DFT results

TiSi (Cmmm), neutral Si vacancy, 32-atom cell by DFT (PBE) => DOS near EF (about ±0.4 eV) 0.694 states/eV per atom
ordered Sb2Se1.5Te1.5 (C2/m, monoclinic) by DFT (PBE) => min. optical phonon freq. at Γ (imag. as negative) 26.25 1/cm
Li3Ga2 (R-3m), (0001) surface, 13.8 Å film by DFT (PBE) => E_vac − EF 4.23 eV
CoPd3 (Pm-3m, cubic), neutral point defect Pd_{Co}, supercell of 32 atoms by DFT (PBE) (remark: doubtful) => total spin moment per cell 23.14 Bohr magnetons
CdSnPAs (R3m, rhombohedral) by DFT (PBEsol) => cell parameter a 4.247 Å, c lattice constant 20.61 Å, volumetric mass density 5.215 g/cm3, average nearest-neighbor distance ⟨dNN⟩ 2.567 Å, shortest interatomic distance 2.556 Å
Ag3O4 (silver(II,III) oxide) (P21/c, monoclinic), (010) surface plane, 9.2 Å slab by DFT (PBE) => DOS near EF (about ±0.2 eV) 0.600 states/eV per atom
NiSi2 (Fm-3m), (111) surface, 6.3 Å film by DFT (PBE) => DOS near EF (about ±0.2 eV) 0.457 states/eV per atom
GeSb2Te4 (R3m), sheet, 1 layer by DFT (r2SCAN) => computed bandgap energy 0.57 eV